Compound; Space group; System; Theory; Density of states N(E) averaged over approximately EF ± 0.4 eV [states/eV per atom]
Ti4O5; I4/m; C_{O} (5-fold site), 1 in 20; SG4; 0.416